Simulation summary

We ran revPBE on SrAl2HfO6 (R32) and found that its CBM effective mass is 0.64 mₑ.
When Ru2CoPtSi8 (R3m) is calculated with MACE-MPA-0 (machine-learned potential) (remark: doubtful: it relaxed to a cell whose proportions differ from the given one's by over 8%), the average volume per atom is 15 A^3/atom.
When Ge2Sc2Te5 (P-3m1) is calculated with HSEsol, the calculated VBM–CBM gap is 1.1 eV.
When HfSi7C8 (P3m1) is calculated with GFN1-xTB (tight binding) (remark: doubtful), the hole conductivity effective mass (directional harmonic mean) is 1.440 mₑ.
When Mn2CoPd (P4/mmm) is calculated with PW91 (remark: doubtful), the net spin moment is 2.3 μB/atom.
We ran rev-vdW-DF2 on Ge2Bi4Se3Te5 (R3m) and found that its average volume per atom is 30 A^3/atom.
When ScGaN2 (P2/m) is calculated with PET-OMAD-S (machine-learned potential), the E_form is -1.1 eV atom⁻¹.
We ran PET-OMat-S (machine-learned potential) on LiNb2AgO6 (R32) (+1% uniaxial strain along [0001]) and found that its strain-induced change in total energy is 0.590 meV/atom and its σ_uniaxial (tensile > 0) is 1.611 GPa.
We ran DFT-PBEsol on BaPbHf2O6 (P4/mmm) and found that its lowest zone-center optical phonon frequency (negative if imaginary) is -76.52 cm-1.
When GeTeO4 (Cmmm) is calculated with DFT-PBEsol, the calculated VBM–CBM gap is 0.5 eV.
When Al4P3As (Amm2) is calculated with AM05, the calculated direct band gap is 1.388 eV.
We ran DFT (LDA) on ε-indium(II) selenide (P-6m2) (under biaxial strain of +1.5% in the (0001) plane) and found that its strain-induced change in total energy is 2.753 meV/atom and its ⟨σ∥⟩ (tension positive) is 1.028 GPa.
We ran DFT-PBEsol on Li2PtPdZn4 (R-3m) ([11-20] axis strained uniaxially by -3%) and found that its average volume per atom is 13 A^3/atom.
We ran DFT-PBE on Pt2NCl (P42) (under biaxial strain of +0.5% in the (001) plane) and found that its density of states within about 0.4 eV of the Fermi energy is 0.616 states/eV per atom, its strain-induced change in total energy is 0.254 meV/atom and its ⟨σ∥⟩ (tension positive) is 0.530 GPa.
We ran DFT-PBE on an isolated sheet of NbWTe4 (in-plane strain: +2%, biaxial) and found that its work function Φ is 5.0 eV.
When BaSr2Sn3O9 (P-3m1) is calculated with DFT-PBE (remark: doubtful: the gap is so narrow that the bands may be inverted), the CBM effective mass is 0.11 mₑ.